First-principles data

Within DFT-PBEsol, the (001) surface plane of orthorhombic C$_{3}$Cr$_{7}$ (spin-restricted) is found to have a work function of 4.30 eV.